Computed values

According to SevenNet-0+D3(BJ) (machine-learned potential), a neutral Cr-on-Si antisite in a sheet of CrSiTe3 (30-atom cell, from the pure elements) has a defect formation energy of 0.82 eV.
According to DFT (r2SCAN), a neutral Ar interstitial in SrGa2Se4 (space group Cccm) (28-atom cell, from the pure elements) has a defect formation energy of 0.64 eV.
According to rVV10, a neutral Sn-on-Ge antisite (site 4 of 4) in SnGe4STe4 (space group Cm) (30-atom cell, from the pure elements) has a defect formation energy of -0.25 eV.
According to PBE+D3(BJ), a neutral As vacancy in As (space group Cmce) (24-atom cell, from the pure elements) has a defect formation energy of 1.48 eV.
At the MACE-MPA-0 (machine-learned potential) level, a neutral missing S atom (next to 3 V) in WVS₄ (space group P6̄m2, hexagonal) (24-atom cell, from the pure elements) (remark: doubtful: it includes the strain energy of another functional's geometry) shows a defect formation energy of 1.25 eV.
At the PET-OMat-S (machine-learned potential) level, neutral antisite Ni on the Co sublattice in CoNi₃ (space group Cmmm, orthorhombic) (32-atom cell, Co-rich) shows a defect formation energy of -0.09 eV.
At the PBE+D3(BJ) level, a neutral Al vacancy in CuAu-ordered GaAlAs2 (space group P-4m2) (32-atom cell, from the pure elements) (remark: doubtful: it includes the strain energy of another functional's geometry) shows a defect formation energy of 3.65 eV.
At the PET-OMat-S (machine-learned potential) level, a neutral missing Al atom in ordered In₀.₅Al₀.₅P₀.₅Sb₀.₅ (space group P3m1, trigonal) (36-atom cell, from the pure elements) shows a defect formation energy of 2.76 eV.
According to DFT (PBEsol), a neutral missing In atom (site 2 of 3) in ScIn₃Al₂N₆ (space group P3m1, trigonal) (36-atom cell, from the pure elements) has a defect formation energy of 6.22 eV.
At the SevenNet-l3i5 (machine-learned potential) level, neutral antisite Ge on the Si sublattice (site 3 of 9) in ordered Ge₀.₁Si₀.₉ (space group R3m, rhombohedral) (30-atom cell, Ge-rich) shows a defect formation energy of 0.02 eV.
At the DFT (LDA) level, a neutral missing Mo atom in 2H-MoSe₂ (24-atom cell, Mo-rich) shows a defect formation energy of 5.14 eV.
At the DFT (PBE) level, a neutral Ga-on-In antisite in InGaAl2N4 (space group P-42m) (32-atom cell, from the pure elements) (remark: doubtful: it includes the strain energy of another functional's geometry) shows a defect formation energy of -2.00 eV.
According to MACE-MPA-0 (machine-learned potential), a neutral Cu vacancy in CoPt2Cu (space group Pmmm) (32-atom cell, from the pure elements) has a defect formation energy of 1.22 eV.
According to DFT (PBE), a neutral missing Se atom in ZnSe (32-atom cell, Se-rich) has a defect formation energy of 3.41 eV.
According to LAK, neutral O in an interstitial position in ordered Hf₀.₅Zr₀.₅MoSi (space group Pmc2₁, orthorhombic) (24-atom cell, from the pure elements) (remark: doubtful: it includes the strain energy of another functional's geometry) has a defect formation energy of -2.35 eV.
According to DFT (PBEsol), a neutral missing Na atom in NaCrSSe (space group R3m, rhombohedral) (28-atom cell, from the pure elements) (remark: doubtful: it includes the strain energy of another functional's geometry) has a defect formation energy of 2.11 eV.